First-principles data

Formula	Symmetry	System	Theory	Remark	Result
aluminum nitride (AlN)	P6₃mc	primary knock-on aluminum atom, wurtzite lattice, 4 N nearest neighbours, simulation cell of 192 atoms at 0 K, initial velocity at roughly 3° to [0001] and 3° to the direction towards a bonded neighbour, along a line passing 0.1 Å from the N atom 1.9 Å in front, a single 106 eV recoil event	r²SCAN molecular dynamics	-	excess potential energy over the defect-free crystal at t = 405.05 fs 34.78 eV; excess potential energy over the defect-free crystal at t = 608.88 fs 26.93 eV
MoS2	-	recoiling Mo atom, 2H polytype, bonded to 6 S, 150-atom cell at 0 K, at r2SCAN+rVV10's lattice, kicked along [-1 0.52 0.48 0.11], 36° from pointing at a bonded neighbour, on a line that passes 0.9 Å from the Mo atom 3.0 Å ahead, one trajectory after a recoil of 32.6 eV	r²SCAN molecular dynamics	-	excess potential energy over the defect-free crystal at t = 767.86 fs 15.82 eV
SiO2	-	recoiling Si atom, α-quartz structure, bonded to 4 O, 180-atom cell at 0 K, kicked about 3° off [11-20], 56° from pointing at a bonded neighbour, on a line that passes 0.3 Å from the Si atom 4.9 Å ahead, one trajectory after a recoil of 35.7 eV	r2SCAN	not checked against measurements	trajectory maximum of E_pot − E_pot(perfect crystal) 28.54 eV
gallium nitride (GaN)	P6₃mc	primary knock-on gallium atom, wurtzite lattice, 4 N nearest neighbours, simulation cell of 192 atoms at 0 K, initial velocity at roughly 3° to [0001] and 3° to the direction towards a bonded neighbour, along a line passing 0.1 Å from the N atom 1.9 Å in front, a single 42.8 eV recoil event	HSE06 on r²SCAN geometries	not checked against measurements	trajectory maximum of E_pot − E_pot(perfect crystal) 33.79 eV
hafnia (HfO₂)	-	primary knock-on hafnium atom, baddeleyite structure, monoclinic, a < b < c, β = 99°, O coordination 7, 192 atoms at 0 K, recoil vector about 3° from [1̄00], angle to nearest bond 46°, passing the O atom 3.4 Å ahead at a distance of 0.9 Å, individual MD run with 46.9 eV given to the struck atom	RPBE on r²SCAN geometries	not checked against measurements	trajectory maximum of E_pot − E_pot(perfect crystal) 30.42 eV
gallium antimonide (GaSb)	F4̄3m	primary knock-on antimony atom, 144-atom simulation box at 0 K, one trajectory at recoil energy 15.7 eV, 4 bonded Ga neighbours, knock-on direction tilted approx. 3° from [110] and 33° from the direction towards one of them, Sb atom 4.3 Å forward along the recoil axis and 0.2 Å off it	HSE06 on r²SCAN geometries	not checked against measurements	trajectory maximum of E_pot − E_pot(perfect crystal) 13.81 eV
silicon carbide (SiC)	P6₃mc	primary knock-on carbon atom, 4H, [-1 0.52 0.48 0.73] PKA from one of the symmetry-inequivalent sites, CN = 4 (Si), 192-atom box, 0 K, E_PKA = 27.1 eV, 45° off a NN direction, impact parameter b = 0.9 Å for Si at 4.3 Å downrange, single run	r2SCAN	not checked against measurements	trajectory maximum of E_pot − E_pot(perfect crystal) 23.03 eV
gallium phosphide (GaP)	F4̄3m	primary knock-on gallium atom, 144-atom simulation box at 0 K, one trajectory at recoil energy 14.3 eV, 4 bonded P neighbours, knock-on direction tilted approx. 3° from [110] and 38° from the direction towards one of them, Ga atom 3.9 Å forward along the recoil axis and 0.2 Å off it	r2SCAN	not checked against measurements	trajectory maximum of E_pot − E_pot(perfect crystal) 10.60 eV
aluminium fluoride (AlF₃)	-	primary knock-on fluorine atom, α-AlF₃ structure, struck atom bonded to 2 Al, 176-atom cell, T = 0 K, recoil about 3° off [1̄010] and 78° off the nearest bond vector, passing 0.2 Å from the F atom 3.4 Å ahead, one 20.6 eV recoil run	r²SCAN molecular dynamics	-	excess potential energy over the defect-free crystal at t = 29.85 fs 10.52 eV; excess potential energy over the defect-free crystal at t = 44.76 fs 12.45 eV; excess potential energy over the defect-free crystal at t = 67.89 fs 13.99 eV; excess potential energy over the defect-free crystal at t = 103.04 fs 12.91 eV; excess potential energy over the defect-free crystal at t = 152.35 fs 12.24 eV; excess potential energy over the defect-free crystal at t = 226.94 fs 10.23 eV
tungsten diselenide (WSe₂)	-	primary knock-on selenium atom, 2H phase, CN = 3 (W), 150-atom supercell, T = 0 K, r2SCAN+rVV10 lattice parameters, v₀ ∥ [-0.11 -0.89 1 -0.55], 104° from a bond axis, miss distance 1.2 Å to the Se atom 4.9 Å ahead, single MD trajectory, 11.9 eV PKA	RPBE on r²SCAN geometries	not checked against measurements; may be off, as a trajectory didn't conserve energy well	trajectory maximum of E_pot − E_pot(perfect crystal) 9.60 eV
antimony(III) telluride (Sb₂Te₃)	-	primary knock-on tellurium atom, tetradymite structure, PKA bonded to 3 Sb, 140-atom supercell at 0 K, r2SCAN+rVV10 lattice constants, recoil direction [0.68 -1 0.32 0.05], 28° off the nearest bond direction, impact parameter 1.2 Å to the Te atom 4.1 Å ahead, single trajectory at a PKA energy of 18.8 eV	r²SCAN molecular dynamics	-	excess potential energy over the defect-free crystal at t = 80.44 fs 7.37 eV; excess potential energy over the defect-free crystal at t = 116.43 fs 9.98 eV; excess potential energy over the defect-free crystal at t = 180.17 fs 10.77 eV; excess potential energy over the defect-free crystal at t = 262.5 fs 11.48 eV; excess potential energy over the defect-free crystal at t = 397.5 fs 10.06 eV; excess potential energy over the defect-free crystal at t = 592.5 fs 8.60 eV